Computed values

crystal & system & method & remark & result \\
\hline
the reaction cyclo[CH(SiH)CHCHCHCH]* → cyclo[CH(Si)CHCHCHCH]* + H* on Si-terminated NbSi2(10-12) & - & r2SCAN+rVV10//rev-vdW-DF2 & not checked against measurements & reaction energy relative to isolated adsorbed species, without coadsorbate interactions -0.42 eV \\
uncovered (110) face of molybdenum & C atom (in C4H9S; bonded to 2 H and 2 C; the lower in binding energy of 2 such) of reacted BuSH (split into C4H9S (on Mo) and H (on Mo)), adsorbed at an areal density of 0.89/nm² & RPBE ΔSCF on r2SCAN+rVV10 geometries & its lab check passed, but had no case like this; other products may be lower & C 1s binding energy (referenced to the Fermi level, calibrated to one measured line) 284.88 eV \\
an extra Mo atom in hydrogenated amorphous silicon nitride (SiN:H) with 20% H & charge +1, mean over cells & PBEsol on r2SCAN geometries & not checked against measurements; the glass is a bond-switching model; a lower path may be missing; an electronic state is unsure; a saddle is unconfirmed & activation barrier for moving 10 Å from the ground-state site 2.84 eV \\
gaseous Mn(CO) & name: carbonylmanganese & ωB97X-D3(BJ) & - & zero-point vibrational energy (ZPVE) 0.143 eV \\